DFT results

## rhombohedral LuBiAl2O6 [R3], -2.4% biaxial strain in the (0001) plane
PBE results
calculated lowest direct bandgap: 3.258 eV

## monoclinic W3VS4Te4 [Pm]
MACE-MPA-0 (machine-learned potential) results
remark: doubtful: it includes the strain energy of another functional's geometry
formation enthalpy: -0.44 eV per atom